Calculated properties

r2SCAN+rVV10 gives C11H13BrN2O (P21, No. 4) a m_e* of 7.10 m₀.